r2SCAN + a Boltzmann size-effect model run on NaCl-type lutetium monosulfide, (110) single crystal, in-plane transport perpendicular to [1-10], fully diffuse surface scattering (p = 0) (remark: not checked against measurements; its bulk resistivity comes from a calculation that missed its lab check; the phonons aren't converged) finished: ρ_film (5 nm, 295 K) = 33.0 μΩ-cm, ρ_film (10 nm, 295 K) = 29.4 μΩ-cm, ρ_film (20 nm, 295 K) = 27.7 μΩ-cm
DFT-r2SCAN run on beta-silicon nitride, interstitial Pt (Pt(i)), total magnetic moment 0 μB for q = +2 and 1 μB for q = +1 (remark: the spin is unsure; this method missed its lab check) finished: (+/2+) CTL above the VBM = 0.34 eV, (+/2+) CTL below the CBM = 4.65 eV